Relaxed structures from a DFT study of interstitial O near the interface of amorphous Al2O3 on monolayer MoS2

They can include metastable forms and reference structures, such as a clean host or a free molecule. Learned potentials proposed many of the starting structures, and made any amorphous part.

A periodic cell (Al60H8Mo16O95S32, charge -2), relaxed in r2SCAN+rVV10:
211
Lattice="12.6898 0 0 0 10.9897 0 0 0 19.6064" pbc="T T T"
S 4 6.945 1.415
S 3.97 1.475 1.548
S 7.155 1.463 1.544
S 5.562 4.209 1.54
S 8.744 4.207 1.539
S 11.914 4.207 1.544
S 7.15 6.959 1.54
S 10.323 6.971 1.54
S 0.79 1.445 1.635
S 10.327 1.451 1.564
S 2.384 4.236 1.581
S 0.829 6.954 1.552
S 2.41 9.693 1.568
S 5.538 9.7 1.561
S 8.734 9.706 1.551
S 11.893 9.687 1.597
Mo 8.731 0.543 3.112
Mo 11.898 0.531 3.145
Mo 2.413 0.566 3.129
Mo 5.561 0.583 3.107
Mo 0.784 3.298 3.133
Mo 3.979 3.3 3.107
Mo 7.167 3.293 3.101
Mo 10.326 3.299 3.106
Mo 8.754 6.033 3.094
Mo 11.898 6.038 3.095
Mo 2.484 6.107 3.1
Mo 5.511 6.07 3.081
Mo 3.988 8.654 3.105
Mo 0.806 8.774 3.119
Mo 7.151 8.793 3.096
Mo 10.309 8.785 3.127
S 11.906 4.236 4.647
S 7.154 6.952 4.642
S 0.803 1.459 4.693
S 3.983 1.479 4.669
S 7.151 1.473 4.675
S 10.316 1.47 4.673
S 2.395 4.244 4.661
S 5.568 4.218 4.651
S 8.741 4.212 4.663
S 0.809 6.945 4.674
S 4.037 6.945 4.691
S 10.318 6.952 4.668
S 2.413 9.679 4.656
S 5.553 9.709 4.65
S 8.717 9.701 4.676
S 11.91 9.682 4.691
O 4.293 7.003 6.231
H 1.883 10.764 6.593
H 8.262 7.019 6.767
H 8.717 1.632 6.934
H 3.084 2.369 7.34
O 11.263 3.565 7.324
O 2.131 2.706 7.413
O 2.124 0.009 7.501
O 11.588 6.589 7.744
O 8.474 6.93 7.712
O 10.454 9.181 7.707
O 12.18 0.71 7.823
O 9.224 1.609 7.752
O 4.639 2.113 7.813
O 0.633 8.956 7.912
Al 10.98 2.044 8.025
O 6.599 4.641 7.996
O 3.843 4.861 7.974
Al 4.007 6.614 7.977
O 1.006 5.389 8.055
Al 11.946 4.881 8.177
Al 10.167 7.568 8.198
Al 11.89 9.939 8.248
Al 1.159 1.413 8.271
Al 0.687 7.189 8.315
O 2.622 7.656 8.289
Al 5.209 3.688 8.391
Al 2.236 4.208 8.405
O 5.603 7.247 8.546
Al 2.395 9.451 8.476
O 4.428 9.961 8.463
Al 7.067 6.155 8.608
Al 5.09 0.673 8.7
O 6.754 1.152 9.151
O 0.356 2.801 9.275
Al 8.499 1.498 9.412
Al 5.379 8.767 9.416
O 2.177 1.178 9.716
O 10.549 1.999 9.776
O 11.495 4.793 9.903
O 10.031 7.235 9.906
O 0.139 7.352 10.027
O 2.623 3.88 10.082
O 11.928 10.008 10.05
O 9.211 0.052 10.17
O 5.215 3.527 10.194
O 7.514 6.255 10.321
O 6.751 9.411 10.266
O 2.043 9.729 10.254
O 4.745 0.669 10.495
O 3.633 6.266 10.533
Al 1.608 2.592 10.625
O 7.924 2.643 10.659
Al 11.712 3.12 10.665
Al 11.447 6.378 10.745
Al 10.956 0.325 10.793
Al 6.106 2.03 10.846
Al 3.028 0.23 10.947
O 4.521 8.69 10.942
Al 0.471 8.892 10.919
Al 3.937 4.633 11.074
Al 8.093 10.133 11.115
Al 8.856 7.173 11.312
O 12.351 1.266 11.407
Al 3.313 7.592 11.602
O 0.474 3.384 11.825
Al 6.736 5.682 11.789
O 9.065 8.863 11.831
Al 5.517 10.026 11.775
O 6.953 0.229 12.029
O 10.49 3.512 12.049
O 2.464 1.761 12.12
Al 8.753 3.19 12.079
O 10.134 6.227 12.098
O 1.658 8.017 12.158
O 5.231 5.043 12.338
O 12.472 5.787 12.278
O 11.947 8.509 12.347
O 3.821 10.49 12.436
O 10.451 10.877 12.521
O 5.769 2.355 12.625
O 2.789 4.462 12.641
O 7.619 4.386 12.686
O 7.653 6.858 12.748
Al 0.589 1.691 12.866
Al 10.425 9.171 13.031
Al 0.925 4.538 13.103
Al 10.862 4.951 13.084
Al 0.357 7.259 13.15
O 8.703 1.876 13.222
O 6.115 9.088 13.204
O 3.903 7.217 13.331
Al 6.973 1.316 13.624
Al 3.093 2.795 13.607
O 1.26 0.127 13.69
Al 10.206 1.129 13.717
Al 5.981 3.889 13.697
Al 3.004 10.905 13.869
Al 3.305 5.676 14.013
O 11.887 1.631 14.107
O 1.369 2.941 14.143
Al 8.03 5.777 14.099
O 1.465 5.966 14.166
Al 4.806 8.47 14.175
O 12.092 4.421 14.322
O 9.551 4.829 14.313
O 4.235 3.951 14.502
O 9.354 8.719 14.473
O 3.598 1.374 14.661
O 11.987 7.234 14.686
O 6.768 2.686 14.83
O 6.474 5.32 14.814
Al 7.383 9.213 14.765
O 6.84 10.977 14.817
O 3.568 9.592 14.926
O 11.59 9.846 14.933
Al 0.158 0.045 15.058
O 9.666 0.521 15.233
Al 12.505 2.906 15.399
O 5.922 8.32 15.514
Al 12.656 5.722 15.677
O 8.393 6.624 15.713
O 3.556 5.951 15.818
Al 10.052 7.201 15.759
Al 9.821 4.415 16.047
Al 12.446 8.469 16.004
Al 9.936 9.88 16.031
O 1.085 9.691 16.083
O 0.429 1.356 16.247
O 10.717 2.891 16.261
Al 4.318 4.411 16.267
Al 3.979 1.512 16.408
O 10.919 5.741 16.408
O 8.149 9.696 16.434
O 0.587 4.192 16.492
Al 2.791 9.607 16.507
Al 6.924 2.824 16.596
Al 7.009 5.579 16.592
O 0.868 7.085 16.636
Al 6.967 0.092 16.657
Al 9.757 1.47 16.707
O 3.258 3.086 16.831
O 8.246 4.197 16.788
O 10.798 8.425 16.778
O 5.636 1.392 16.881
O 5.814 4.164 17.055
Al 2.545 6.699 17.117
O 2.915 0.276 17.202
O 8.061 1.511 17.16
Al 5.477 8.148 17.207
O 3.547 8.22 17.317
O 10.474 0.064 17.495
Al 1.876 3.898 17.64
Al 1.269 0.862 17.689
O 6.244 6.722 17.672
O 5.852 9.859 17.702
H 11.253 10.89 18.061
O 2.545 5.364 18.198
H 5.438 10.249 18.481
O 1.408 2.434 18.556
O 0.281 10.754 18.552
H 0.477 10.295 19.371
H 1.098 2.401 19.482

A periodic cell (Al60H8Mo16O95S32, charge -2), relaxed in r2SCAN+rVV10:
211
Lattice="12.6898 0 0 0 10.9897 0 0 0 19.6064" pbc="T T T"
S 3.913 7.01 1.411
S 3.88 1.545 1.535
S 7.063 1.531 1.532
S 5.472 4.278 1.528
S 8.651 4.278 1.528
S 11.82 4.277 1.532
S 0.74 7.023 1.541
S 7.061 7.031 1.532
S 10.231 7.041 1.531
S 8.641 9.774 1.543
S 0.691 1.52 1.625
S 10.233 1.52 1.553
S 2.287 4.311 1.566
S 2.326 9.761 1.561
S 5.446 9.767 1.556
S 11.798 9.759 1.58
Mo 2.318 0.64 3.114
Mo 8.638 0.612 3.102
Mo 11.805 0.599 3.132
Mo 5.469 0.654 3.096
Mo 0.688 3.368 3.123
Mo 3.886 3.37 3.091
Mo 7.075 3.361 3.09
Mo 10.233 3.369 3.095
Mo 5.426 6.136 3.073
Mo 8.662 6.103 3.085
Mo 11.807 6.107 3.083
Mo 2.396 6.178 3.095
Mo 3.899 8.718 3.101
Mo 0.713 8.845 3.104
Mo 7.06 8.863 3.092
Mo 10.219 8.855 3.117
S 2.303 4.312 4.649
S 5.476 4.283 4.639
S 11.81 4.308 4.637
S 7.065 7.02 4.637
S 2.32 9.75 4.639
S 5.461 9.78 4.644
S 0.71 1.529 4.683
S 7.059 1.542 4.664
S 10.223 1.54 4.66
S 3.89 1.551 4.655
S 8.648 4.28 4.653
S 0.719 7.017 4.662
S 3.957 7.002 4.693
S 10.23 7.021 4.657
S 8.627 9.772 4.668
S 11.821 9.752 4.679
O 4.232 7.013 6.228
H 1.892 10.757 6.588
H 8.273 7.034 6.774
H 8.745 1.647 6.941
H 3.097 2.365 7.332
O 11.29 3.559 7.322
O 2.143 2.703 7.402
O 2.136 0.007 7.495
O 11.601 6.583 7.742
O 8.487 6.929 7.716
O 10.464 9.175 7.716
O 12.194 0.704 7.826
O 9.249 1.61 7.759
O 4.656 2.116 7.806
O 0.642 8.954 7.905
Al 11.005 2.044 8.037
O 6.618 4.638 7.99
O 3.862 4.858 7.963
Al 4.013 6.613 7.996
O 1.024 5.388 8.052
Al 11.965 4.877 8.18
Al 10.181 7.56 8.204
Al 1.175 1.41 8.268
Al 0.698 7.187 8.313
O 2.63 7.658 8.306
Al 11.901 9.935 8.251
Al 5.228 3.687 8.389
Al 2.255 4.205 8.392
O 4.454 9.97 8.443
O 5.622 7.251 8.519
Al 2.403 9.453 8.473
Al 7.079 6.152 8.609
Al 5.112 0.679 8.694
O 6.776 1.155 9.146
O 0.37 2.793 9.277
Al 8.52 1.496 9.417
Al 5.41 8.777 9.386
O 2.199 1.178 9.706
O 10.569 1.997 9.785
O 11.518 4.788 9.907
O 10.044 7.217 9.91
O 0.15 7.348 10.023
O 2.644 3.873 10.067
O 11.943 10.001 10.054
O 9.233 0.049 10.176
O 5.243 3.528 10.194
O 6.779 9.41 10.249
O 2.055 9.733 10.247
O 7.517 6.246 10.326
O 4.764 0.673 10.487
O 3.68 6.252 10.5
Al 1.631 2.589 10.622
O 7.944 2.636 10.666
Al 11.734 3.114 10.673
Al 10.976 0.318 10.8
Al 11.468 6.372 10.753
Al 3.047 0.23 10.938
Al 6.127 2.024 10.853
O 4.544 8.691 10.903
Al 0.491 8.885 10.918
Al 3.96 4.617 11.064
Al 8.112 10.127 11.112
Al 8.869 7.157 11.315
O 12.367 1.259 11.416
Al 3.345 7.587 11.563
O 0.499 3.377 11.827
Al 6.746 5.668 11.8
O 9.079 8.852 11.828
Al 5.535 10.015 11.76
O 6.966 0.229 12.018
O 2.479 1.744 12.115
Al 8.775 3.184 12.086
O 10.514 3.509 12.055
O 10.16 6.227 12.11
O 1.69 8.003 12.132
O 12.502 5.778 12.284
O 5.236 5.037 12.362
O 11.98 8.496 12.352
O 3.84 10.47 12.413
O 10.476 10.857 12.53
O 5.779 2.352 12.633
O 2.826 4.429 12.616
O 7.636 4.376 12.686
O 7.674 6.846 12.749
Al 0.62 1.681 12.868
Al 10.446 9.144 13.015
Al 0.968 4.527 13.105
Al 10.894 4.944 13.09
Al 0.411 7.245 13.149
O 8.728 1.862 13.222
O 6.142 9.082 13.189
O 3.946 7.218 13.265
Al 6.992 1.31 13.621
Al 3.129 2.785 13.619
O 1.286 0.11 13.694
Al 10.233 1.115 13.72
Al 5.979 3.881 13.735
Al 3.03 10.877 13.849
Al 3.403 5.654 13.961
O 11.914 1.621 14.112
O 1.397 2.927 14.146
Al 8.059 5.759 14.095
O 1.534 5.943 14.153
Al 4.842 8.438 14.157
O 12.129 4.417 14.331
O 9.577 4.809 14.312
O 4.229 3.957 14.546
O 9.402 8.688 14.474
O 3.648 1.339 14.627
O 12.072 7.231 14.695
O 6.787 2.669 14.834
O 6.507 5.31 14.805
Al 7.415 9.204 14.755
O 6.881 10.965 14.811
O 3.597 9.561 14.905
O 11.625 9.841 14.965
Al 0.191 0.036 15.067
O 9.699 0.515 15.241
Al 12.524 2.895 15.401
O 5.963 8.313 15.5
Al 12.684 5.712 15.678
O 3.695 6.067 15.711
O 8.413 6.603 15.718
Al 10.054 7.203 15.78
Al 12.485 8.454 16.014
Al 9.985 9.877 16.034
Al 9.829 4.413 16.052
O 1.126 9.669 16.092
O 0.463 1.347 16.256
O 10.739 2.892 16.268
Al 4.032 1.478 16.366
Al 4.225 4.478 16.407
O 10.941 5.741 16.398
O 8.195 9.681 16.425
O 0.599 4.183 16.516
Al 2.836 9.595 16.492
Al 6.923 2.814 16.6
Al 7.003 5.557 16.58
Al 7.014 0.08 16.653
Al 9.782 1.468 16.713
O 0.926 7.045 16.665
O 3.252 2.994 16.784
O 8.25 4.184 16.791
O 10.835 8.412 16.79
O 5.673 1.365 16.88
O 5.797 4.153 17.038
Al 2.64 6.71 17.005
O 2.967 0.251 17.184
O 8.088 1.506 17.162
Al 5.522 8.142 17.194
O 3.595 8.225 17.319
O 10.509 0.064 17.503
Al 1.913 3.819 17.597
Al 1.328 0.838 17.68
O 6.263 6.708 17.67
O 5.908 9.845 17.701
O 2.869 5.23 17.906
H 11.275 10.887 18.082
H 5.463 10.246 18.457
O 1.458 2.406 18.572
O 0.344 10.749 18.575
H 0.606 10.248 19.349
H 1.059 2.371 19.466

A periodic cell (Al60H8Mo16O95S32, charge -2), relaxed in r2SCAN+rVV10:
211
Lattice="12.6898 0 0 0 10.9897 0 0 0 19.6064" pbc="T T T"
S 0.41 7.395 1.548
S 3.599 7.367 1.545
S 0.386 1.922 1.646
S 3.625 1.89 1.613
S 6.744 1.897 1.636
S 9.911 1.916 1.603
S 1.998 4.627 1.601
S 5.173 4.656 1.595
S 8.338 4.682 1.601
S 11.516 4.658 1.582
S 9.902 7.424 1.596
S 2.016 10.151 1.554
S 5.219 10.166 1.611
S 11.463 10.16 1.595
S 6.746 7.455 1.656
S 8.299 10.149 1.658
Mo 3.617 9.21 3.044
Mo 2.005 0.989 3.131
Mo 2.001 6.484 3.114
Mo 11.515 6.499 3.12
Mo 0.397 9.23 3.097
Mo 5.189 0.944 3.228
Mo 8.345 1.006 3.178
Mo 11.502 0.991 3.16
Mo 3.594 3.734 3.159
Mo 0.408 3.757 3.17
Mo 6.76 3.763 3.159
Mo 9.931 3.761 3.151
Mo 5.152 6.482 3.157
Mo 8.345 6.503 3.172
Mo 9.934 9.241 3.173
Mo 6.708 9.292 3.268
S 2.033 10.108 4.601
S 0.417 1.902 4.706
S 3.566 1.891 4.704
S 9.938 1.934 4.708
S 6.771 1.957 4.726
S 2.007 4.676 4.708
S 5.163 4.654 4.719
S 8.35 4.668 4.721
S 11.515 4.699 4.691
S 0.421 7.41 4.663
S 3.582 7.437 4.683
S 9.947 7.408 4.71
S 11.545 10.146 4.707
S 6.734 7.393 4.753
S 8.382 10.166 4.752
S 5.308 10.27 5.059
O 6.102 10.793 6.414
H 1.98 10.598 6.58
H 8.267 7.037 6.773
H 9.028 1.684 6.978
H 3.215 2.272 7.312
O 11.383 3.422 7.325
O 2.235 2.566 7.39
O 2.288 10.845 7.471
O 4.712 2.007 7.666
O 11.64 6.511 7.672
O 8.496 6.857 7.699
O 10.555 9.085 7.653
O 12.357 0.57 7.826
O 9.436 1.501 7.831
O 0.764 8.826 7.844
Al 5.405 0.417 7.973
O 6.62 4.496 8.015
Al 11.211 1.924 8.128
O 3.835 4.722 8.119
Al 11.991 4.82 8.09
O 1.057 5.267 8.054
Al 10.222 7.487 8.16
Al 12.014 9.8 8.201
Al 1.351 1.236 8.255
Al 0.781 7.075 8.279
O 2.72 7.488 8.305
Al 5.227 3.529 8.375
Al 2.563 9.306 8.45
O 4.505 9.811 8.437
Al 2.182 3.989 8.486
Al 7.108 6.021 8.583
O 5.611 7.08 8.576
Al 3.962 6.352 8.765
O 6.778 0.939 9.013
O 0.507 2.681 9.242
Al 8.488 1.251 9.337
Al 5.542 8.69 9.361
O 2.369 1.014 9.701
O 11.573 4.746 9.83
O 10.865 1.839 9.892
O 10.103 7.136 9.866
O 0.235 7.232 9.986
O 12.028 9.825 9.992
O 9.361 10.928 10.139
O 5.206 3.283 10.165
O 2.606 3.701 10.176
O 6.952 9.232 10.204
O 2.179 9.539 10.222
O 7.604 6.102 10.285
O 3.701 6.1 10.526
O 7.972 2.426 10.573
Al 11.804 3.173 10.628
O 4.934 0.356 10.689
Al 1.637 2.296 10.674
Al 11.527 6.316 10.722
Al 11.202 0.206 10.788
Al 6.104 1.778 10.768
Al 3.193 0.013 10.92
O 4.693 8.482 10.887
Al 0.585 8.768 10.887
Al 3.983 4.382 11.098
Al 8.258 9.988 11.087
Al 8.934 7.058 11.284
O 0.12 0.847 11.395
Al 3.426 7.521 11.627
Al 5.627 9.914 11.743
O 0.489 3.161 11.845
Al 6.832 5.528 11.752
O 9.203 8.728 11.836
O 7.144 0.033 12.043
Al 8.817 3.015 11.978
O 10.544 3.436 11.974
O 10.231 6.13 12.067
O 1.752 7.843 12.127
O 2.611 1.586 12.171
O 12.562 5.624 12.235
O 5.316 4.877 12.266
O 12.055 8.352 12.31
O 3.811 10.133 12.457
O 10.621 10.759 12.486
O 5.898 2.184 12.582
O 7.715 4.23 12.625
O 2.86 4.32 12.642
O 7.732 6.717 12.709
Al 0.731 1.467 12.913
Al 10.559 9.045 13.026
Al 0.993 4.361 13.087
Al 10.93 4.833 13.052
Al 0.449 7.095 13.119
O 8.826 1.751 13.179
O 6.193 8.953 13.189
O 3.998 7.067 13.315
Al 7.098 1.157 13.583
Al 3.191 2.628 13.622
Al 6.09 3.716 13.649
Al 10.307 0.986 13.69
O 1.374 10.957 13.802
Al 3.105 10.745 13.877
Al 3.373 5.532 14.002
O 11.981 1.488 14.086
O 1.464 2.79 14.148
Al 8.108 5.645 14.066
O 1.537 5.81 14.144
Al 4.871 8.36 14.155
O 12.165 4.273 14.292
O 9.633 4.718 14.284
O 4.338 3.801 14.467
O 9.457 8.57 14.456
O 3.724 1.211 14.66
O 12.077 7.084 14.656
Al 7.451 9.075 14.732
O 6.88 2.532 14.797
O 6.56 5.162 14.766
O 6.925 10.839 14.802
O 11.685 9.684 14.903
O 3.639 9.442 14.969
Al 0.238 10.874 15.118
O 9.752 0.364 15.195
Al 12.58 2.761 15.381
O 5.992 8.183 15.493
Al 0.045 5.572 15.648
O 8.457 6.489 15.684
Al 10.119 7.06 15.724
O 3.633 5.794 15.798
Al 9.901 4.274 16.012
Al 12.524 8.303 15.995
Al 10.013 9.724 16.006
O 10.791 2.746 16.222
Al 4.411 4.255 16.23
O 1.132 9.546 16.174
O 0.487 1.226 16.268
Al 4.069 1.355 16.41
O 10.996 5.6 16.378
O 8.229 9.545 16.409
O 0.663 4.048 16.475
Al 2.856 9.463 16.539
Al 7.016 2.675 16.562
Al 7.089 5.433 16.556
O 0.952 6.925 16.612
Al 7.052 10.933 16.639
Al 9.839 1.32 16.668
O 3.342 2.938 16.799
O 8.33 4.055 16.756
O 10.875 8.271 16.756
O 5.726 1.246 16.873
O 5.903 4.013 17.019
O 8.151 1.363 17.132
Al 2.63 6.547 17.102
O 2.984 0.14 17.218
Al 5.558 8.003 17.186
O 3.623 8.066 17.326
O 10.564 10.907 17.452
Al 1.965 3.754 17.61
O 6.316 6.569 17.64
Al 1.342 0.743 17.707
O 5.937 9.708 17.7
H 11.325 10.757 18.049
O 2.634 5.215 18.184
H 5.541 10.1 18.489
O 1.531 2.311 18.573
O 0.297 10.72 18.61
H 1.042 2.331 19.425
H 0.554 10.238 19.399

A periodic cell (Al60H8Mo16O95S32, charge -1, net moment 1 μB), relaxed in r2SCAN+rVV10:
211
Lattice="12.6898 0 0 0 10.9897 0 0 0 19.6064" pbc="T T T"
S 3.8 1.584 1.534
S 6.985 1.582 1.534
S 5.391 4.303 1.519
S 8.567 4.329 1.537
S 11.741 4.331 1.541
S 3.819 7.041 1.455
S 0.627 7.085 1.517
S 6.993 7.085 1.521
S 10.144 7.091 1.539
S 2.224 9.822 1.543
S 5.387 9.827 1.535
S 8.561 9.829 1.545
S 0.599 1.585 1.626
S 10.148 1.581 1.557
S 2.206 4.315 1.557
S 11.699 9.822 1.574
Mo 2.227 0.685 3.106
Mo 5.393 0.695 3.093
Mo 8.556 0.667 3.106
Mo 11.717 0.658 3.134
Mo 0.62 3.426 3.135
Mo 3.806 3.411 3.095
Mo 6.98 3.41 3.094
Mo 10.152 3.424 3.103
Mo 5.391 6.148 3.057
Mo 2.239 6.175 3.071
Mo 8.567 6.161 3.09
Mo 11.735 6.17 3.084
Mo 3.813 8.818 3.073
Mo 0.62 8.898 3.089
Mo 6.978 8.909 3.089
Mo 10.134 8.909 3.119
S 5.391 4.332 4.645
S 11.729 4.368 4.646
S 3.832 7.046 4.597
S 0.64 7.074 4.648
S 6.97 7.074 4.64
S 2.23 9.795 4.613
S 5.376 9.821 4.637
S 0.629 1.58 4.682
S 3.808 1.585 4.652
S 6.974 1.589 4.666
S 10.137 1.595 4.665
S 8.56 4.333 4.658
S 2.231 4.357 4.658
S 10.147 7.074 4.656
S 8.543 9.824 4.67
S 11.738 9.806 4.676
O 3.89 7.022 6.082
H 1.947 10.679 6.579
H 8.257 7.027 6.771
H 8.919 1.911 7.028
H 3.145 2.35 7.312
O 11.307 3.545 7.341
O 2.178 2.663 7.37
O 2.209 10.942 7.475
O 11.602 6.609 7.705
O 8.467 6.923 7.713
O 10.483 9.177 7.664
O 12.27 0.676 7.831
O 9.357 1.647 7.843
O 4.665 2.067 7.786
O 0.691 8.928 7.867
O 6.605 4.582 8.028
Al 11.14 2.045 8.135
O 3.815 4.803 8.106
Al 11.954 4.918 8.122
O 1.023 5.369 8.065
Al 1.262 1.348 8.237
Al 10.176 7.576 8.184
Al 11.935 9.902 8.216
Al 0.727 7.176 8.315
Al 5.206 3.632 8.403
O 2.637 7.613 8.432
O 4.483 9.923 8.447
Al 2.167 4.099 8.463
Al 2.452 9.413 8.485
Al 7.075 6.109 8.609
O 5.58 7.173 8.593
Al 5.103 0.638 8.695
Al 3.917 6.455 8.699
O 6.774 1.1 9.134
O 0.429 2.792 9.233
Al 8.493 1.433 9.404
Al 5.47 8.758 9.378
O 2.298 1.147 9.672
O 10.772 1.961 9.901
O 11.52 4.853 9.858
O 10.05 7.25 9.896
O 0.173 7.345 10.016
O 11.957 9.937 10.008
O 9.301 0.06 10.17
O 5.209 3.418 10.202
O 2.579 3.809 10.156
O 7.555 6.223 10.316
O 6.835 9.378 10.252
O 2.092 9.709 10.256
O 4.804 0.582 10.509
O 3.697 6.189 10.497
O 7.967 2.602 10.643
Al 1.575 2.441 10.651
Al 11.742 3.277 10.652
Al 11.475 6.424 10.746
Al 11.138 0.318 10.804
Al 6.15 1.954 10.865
O 4.595 8.611 10.901
Al 0.521 8.885 10.909
Al 3.072 0.185 10.957
Al 3.956 4.492 11.101
Al 8.178 10.126 11.1
Al 8.887 7.176 11.316
O 0.047 0.988 11.391
Al 3.378 7.568 11.616
O 0.451 3.291 11.84
Al 6.79 5.643 11.785
Al 5.575 9.986 11.754
O 9.124 8.863 11.851
O 7.008 0.212 12.005
O 10.52 3.55 12.024
O 2.554 1.711 12.14
Al 8.798 3.156 12.063
O 10.188 6.252 12.101
O 1.72 7.949 12.129
O 5.274 4.997 12.299
O 12.519 5.742 12.258
O 12.015 8.474 12.337
O 3.863 10.397 12.431
O 10.572 10.873 12.505
O 5.819 2.315 12.634
O 2.829 4.426 12.639
O 7.666 4.35 12.682
O 7.693 6.831 12.742
Al 0.691 1.589 12.906
Al 10.506 9.159 13.037
Al 0.959 4.475 13.097
Al 10.906 4.962 13.087
Al 0.416 7.21 13.137
O 8.773 1.844 13.211
O 6.166 9.059 13.19
O 3.969 7.164 13.312
Al 7.036 1.283 13.626
Al 3.161 2.746 13.618
Al 10.272 1.094 13.719
Al 6.039 3.853 13.696
O 1.362 0.076 13.775
Al 3.1 10.859 13.882
Al 3.345 5.634 14.017
O 11.954 1.593 14.092
O 1.433 2.897 14.141
Al 8.073 5.76 14.102
O 1.512 5.919 14.152
Al 4.872 8.426 14.167
O 12.139 4.383 14.314
O 9.6 4.825 14.311
O 4.29 3.924 14.492
O 9.417 8.691 14.471
O 3.696 1.332 14.662
O 12.045 7.188 14.674
O 6.834 2.654 14.829
O 6.519 5.29 14.807
Al 7.451 9.177 14.763
O 6.907 10.94 14.811
O 3.629 9.533 14.937
O 11.658 9.796 14.918
Al 0.224 10.978 15.1
O 9.731 0.477 15.228
Al 12.555 2.865 15.393
O 5.989 8.277 15.504
Al 0.018 5.678 15.671
O 8.434 6.604 15.714
O 3.609 5.918 15.811
Al 10.099 7.163 15.759
Al 9.875 4.38 16.04
Al 12.502 8.414 16.002
Al 9.996 9.837 16.03
O 1.127 9.647 16.144
O 10.769 2.854 16.242
O 0.469 1.322 16.263
Al 4.377 4.379 16.263
Al 4.049 1.475 16.413
O 10.972 5.705 16.405
O 8.211 9.659 16.436
O 0.641 4.151 16.486
Al 2.847 9.565 16.516
Al 6.987 2.79 16.596
Al 7.061 5.547 16.592
O 0.925 7.035 16.628
Al 7.032 0.056 16.656
Al 9.82 1.431 16.701
O 3.317 3.048 16.818
O 8.302 4.168 16.783
O 10.856 8.384 16.774
O 5.704 1.357 16.887
O 5.871 4.128 17.05
Al 2.603 6.661 17.116
O 2.976 0.239 17.199
O 8.127 1.476 17.155
Al 5.535 8.113 17.198
O 3.605 8.18 17.325
O 10.547 0.026 17.484
Al 1.936 3.859 17.627
Al 1.333 0.831 17.693
O 6.292 6.685 17.675
O 5.909 9.822 17.693
H 11.301 10.851 18.081
O 2.611 5.323 18.193
H 5.474 10.222 18.456
O 1.496 2.401 18.563
O 0.34 10.779 18.622
H 0.638 10.206 19.331
H 1.065 2.384 19.44
